Calculations on an antiparallel bilayer of ZrSe2 sliding from AbC AcB to AbC BaC stacking (under a vertical pressure of 8 GPa, sites lettered from the bottom, anions in capitals) with r2SCAN+rVV10 (remark: not checked against measurements) yield a 2D elastic constant C11 of one layer of 72.7 N/m and a 2D elastic constant C12 of one layer of 13.8 N/m.
Calculations on 2L BN (parallel stacking, Ab Bc → Ab Ca sliding) (biaxially strained by +4%, stacking written from the bottom layer up, anion sites capitalized) with DFT (LDA) (remark: not checked against measurements) yield a 2D elastic constant C11 of one layer of 229.6 N/m and a 2D elastic constant C12 of one layer of 29.3 N/m.
With DFT (LDA), we obtain for antiparallel bilayer PtS2 sliding from AbC AcB to AbC BaC stacking (biaxially strained by -4%, stacking written from the bottom layer up, anion sites capitalized) (remark: not checked against measurements) a 2D elastic constant C11 of one layer of 93.0 N/m and a 2D elastic constant C12 of one layer of 34.3 N/m.